Simulation summary

Crystal	Case	Theory	Remark	Result
amorphous In-Ga mixed oxide with a molar In-to-Ga ratio of 2:1	O atom (bonded to 4 In at 2.05 to 2.32 Å), quenched sample no. 6, free of defects	HSE06 on r2SCAN geometries	such values missed their lab check; a learned potential made the glass	¹⁷O NMR quadrupolar coupling parameter C_Q 2.11 MHz
amorphous In-Ga-Zn-O (In:Ga:Zn = 2:3:1)	O atom (bonded to 1 In and 2 Ga; 3.67 Å from the defect) at an O vacancy holding one H (charge +1; as H on metal; the missing O was bonded to 1 In and 2 Ga; nearest metals Ga at 1.8 Å, In at 2.2 Å, Ga at 2.5 Å, Ga at 3.4 Å and Ga at 3.8 Å)	HSE06 on r2SCAN geometries	such values missed their lab check; a learned potential made the glass	¹⁷O NMR quadrupolar coupling parameter C_Q 4.14 MHz
amorphous In-Zn mixed oxide with a molar In-to-Zn ratio of 1:2	O atom (bonded to 1 In and 3 Zn; 3.76 Å from the defect) (the higher in coupling of 2 such) at an O vacancy (charge 0; the missing O was bonded to 1 In and 3 Zn; nearest metals Zn at 1.7 Å, In at 2.4 Å, Zn at 2.4 Å, Zn at 2.7 Å and Zn at 3.0 Å)	LAK on r2SCAN geometries	such values missed their lab check; a learned potential made the glass	¹⁷O NMR quadrupolar coupling parameter C_Q 2.73 MHz
amorphous In-Zn mixed oxide with a molar In-to-Zn ratio of 5:1	O atom (bonded to 3 In and 1 Zn; 3.41 Å from the defect) at an O vacancy (charge 0; the missing O was bonded to 3 In; nearest metals In at 1.5 Å, In at 1.9 Å, In at 2.7 Å, In at 2.8 Å and Zn at 2.9 Å)	r2SCAN	such values missed their lab check; a learned potential made the glass	¹⁷O NMR quadrupolar coupling parameter C_Q 2.13 MHz; asymmetry ηQ of the quadrupole coupling tensor 0.76